1. tetragonal ordered Mg0.4Cd0.6O [I-4m2]: PBEsol density 5.373 g/cm³, mean distance to the nearest neighbour 2.090 Å, lattice constant a 3.445 Å, lattice constant c 24.26 Å, mean distance from the Cd site to its 4 nearest neighbours 2.191 Å
2. cubic ordered V3Ge0.5Si0.5 [Pm-3], uniaxial strain ε = -1% along [001]: PBE density 6.387 g/cm³, mean distance to the nearest neighbour 2.385 Å, shortest distance from V to its first shell of neighbours 2.282 Å, longest distance from V to its first shell of neighbours 2.907 Å, mean transverse strain 0.341 %
3. monoclinic As2Sb2Se3Te3 [Cm]: PBE+D3(BJ) density 6.304 g/cm³, mean distance to the nearest neighbour 2.772 Å, lattice constant a 19.12 Å, lattice constant b 4.032 Å, lattice constant c 6.978 Å, β of the conventional cell 97.14 °
4. orthorhombic As3N5 [Imm2]: r2SCAN density 5.385 g/cm³, mean distance to the nearest neighbour 1.812 Å, lattice constant a 2.840 Å, lattice constant b 13.72 Å, lattice constant c 4.665 Å, mean distance from the As site to its first shell of neighbours 1.848 Å
5. trigonal SnHf3Se2Te6 [P3m1]: rev-vdW-DF2 density 7.510 g/cm³, mean distance to the nearest neighbour 2.862 Å, lattice constant a 3.856 Å, lattice constant c 27.10 Å, mean distance from the Sn site to its 6 nearest neighbours 2.935 Å
6. trigonal CoPtTe2 [P-3m1]: PBE density 10.62 g/cm³, mean distance to the nearest neighbour 2.678 Å, lattice constant a 4.107 Å, lattice constant c 5.450 Å, mean distance from the Co site to its 8 nearest neighbours 2.678 Å
7. orthorhombic ordered Hf0.75Ti0.25O2 [Amm2]: r2SCAN density 9.208 g/cm³, mean distance to the nearest neighbour 1.994 Å, lattice constant a 3.524 Å, lattice constant b 7.031 Å, lattice constant c 10.36 Å, mean distance from the Ti site to its 4 nearest neighbours 1.956 Å
8. orthorhombic Na2YTe2F [Cmmm]: PBE density 3.906 g/cm³, mean distance to the nearest neighbour 2.740 Å, lattice constant a 8.371 Å, lattice constant b 9.195 Å, lattice constant c 4.519 Å, mean distance from the Y site to its 2 nearest neighbours 2.259 Å
9. cubic RuNi2Ge [Fm-3m]: PBEsol density 10.05 g/cm³, mean distance to the nearest neighbour 2.499 Å, lattice constant a 5.772 Å, mean distance from the Ge site to its 8 nearest neighbours 2.499 Å
10. rock-salt SnSe [Fm-3m]: PBEsol density 6.249 g/cm³, mean distance to the nearest neighbour 2.972 Å, lattice constant a 5.945 Å, mean distance from the Se site to its 6 nearest neighbours 2.972 Å; vs measured: a = 6.02 Å (cF8); SnSe (Pnma): density 6.179 g/cm³
11. FeRu [Pm-3m]: PBEsol (remark: not the ground state) density 10.53 g/cm³, mean distance to the nearest neighbour 2.524 Å, lattice constant a 2.914 Å, mean distance from the Ru site to its 8 nearest neighbours 2.524 Å
12. cubic Sc3PbC [Pm-3m]: PBE density 6.186 g/cm³, mean distance to the nearest neighbour 2.471 Å, lattice constant a 4.564 Å, mean distance from the Sc site to its 2 nearest neighbours 2.282 Å; vs measured: a = 4.528 Å (cubic antiperovskite)
13. LaScAl2O6 [I-42m]: PBEsol density 5.488 g/cm³, mean distance to the nearest neighbour 1.971 Å, lattice constant a 5.211 Å, lattice constant c 7.439 Å, mean distance from the Sc site to its 4 nearest neighbours 2.165 Å
14. tetragonal Ba2ZrSnO6 [P4/mmm]: PBE density 6.460 g/cm³, mean distance to the nearest neighbour 2.275 Å, lattice constant a 5.939 Å, lattice constant c 4.231 Å, mean distance from the Zr site to its 6 nearest neighbours 2.109 Å
15. CuAu-ordered CuInSe2: r2SCAN density 5.677 g/cm³, mean distance to the nearest neighbour 2.474 Å, lattice constant a 4.126 Å, lattice constant c 5.777 Å, shortest distance from Cu to another atom 2.425 Å; vs measured: CuInSe2 (I-42d): density 5.75 g/cm³
16. hexagonal RuIr [P-6m2]: PBE density 17.28 g/cm³, mean distance to the nearest neighbour 2.690 Å, lattice constant a 2.732 Å, lattice constant c 4.359 Å, shortest distance from Ru to another atom 2.690 Å